DFT results

compound, method, remark, reaction energy (each species adsorbed separately) [eV]
the reaction TiCpNCl3* → TiCpNCl2* + Cl* on N/Ti-terminated TiN(100), RPBE//rev-vdW-DF2, this method puts whole depositions too far uphill, -0.41